First-principles data

formula & space group & case & method & remark & result \\
\hline
In$_3$CrO$_6$ & R$\bar{3}$ & 300 K & r2SCAN+U & - & κ$_L$ along a 15 W/mK; lattice thermal conductivity along the b axis 15 W/mK; c-axis phonon thermal conductivity k$_{ph}$ 12 W/mK \\
BaAg$_2$ZrS$_4$ & I222 & 300 K & r2SCAN+rVV10 & - & lattice thermal conductivity κ$_L$ 0.66 W/mK; isotopically pure κ$_{ph}$ 0.67 W/mK; κ$_L$ at 100 nm grain size 0.58 W/mK; lattice component of thermal diffusivity 0.42 mm²/s; volumetric specific heat at constant volume 1.56 MJ/(m³ K); C$_v$-weighted anharmonic phonon linewidth as % of frequency 6.7 \\
MgCdGe$_2$As$_4$ & I$\bar{4}$ & 300 K & r2SCAN+rVV10 & - & lattice thermal conductivity κ$_L$ 8.4 W/mK; isotopically pure κ$_{ph}$ 8.6 W/mK; κ$_L$ at 100 nm grain size 3.7 W/mK; lattice component of thermal diffusivity 5.4 mm²/s; volumetric specific heat at constant volume 1.56 MJ/(m³ K); C$_v$-weighted anharmonic phonon linewidth as % of frequency 0.87 \\
MgMnF$_6$ & R$\bar{3}$ & 600 K & r2SCAN+U & - & lattice thermal conductivity κ$_L$ 4.0 W/mK; isotopically pure κ$_{ph}$ 4.0 W/mK; κ$_L$ at 100 nm grain size 3.5 W/mK; lattice component of thermal diffusivity 1.2 mm²/s; volumetric specific heat at constant volume 3.31 MJ/(m³ K); C$_v$-weighted anharmonic phonon linewidth as % of frequency 4.9 \\
CrMo$_2$Se$_4$S$_2$ & Pc & 600 K & r2SCAN+rVV10 & metallic, and in good metals electrons carry most of the heat; the lattice part leaves out scattering by electrons, so may be too high & lattice thermal conductivity κ$_L$ 15 W/mK; isotopically pure κ$_{ph}$ 16 W/mK; κ$_L$ at 100 nm grain size 9.1 W/mK; lattice component of thermal diffusivity 7.3 mm²/s; volumetric specific heat at constant volume 2.08 MJ/(m³ K); C$_v$-weighted anharmonic phonon linewidth as % of frequency 0.87 \\
CaMgGe$_2$O$_6$ & C2/c & 600 K & r2SCAN & - & κ$_L$ along a 2.8 W/mK; lattice thermal conductivity along the b axis 2.5 W/mK; c-axis phonon thermal conductivity k$_{ph}$ 3.8 W/mK \\
Rb$_2$Ni$_2$TeO$_6$ & C2/m & 600 K & r2SCAN+U & - & lattice thermal conductivity κ$_L$ 1.8 W/mK; isotopically pure κ$_{ph}$ 1.8 W/mK; κ$_L$ at 100 nm grain size 1.6 W/mK; lattice component of thermal diffusivity 0.67 mm²/s; volumetric specific heat at constant volume 2.69 MJ/(m³ K); C$_v$-weighted anharmonic phonon linewidth as % of frequency 5.4 \\
thallium bismuth ditelluride & R$\bar{3}$m & 300 K & r2SCAN+rVV10 & - & lattice thermal conductivity κ$_L$ 1.2 W/mK; isotopically pure κ$_{ph}$ 1.2 W/mK; κ$_L$ at 100 nm grain size 1.1 W/mK; lattice component of thermal diffusivity 1.1 mm²/s; volumetric specific heat at constant volume 1.18 MJ/(m³ K); C$_v$-weighted anharmonic phonon linewidth as % of frequency 4.0 \\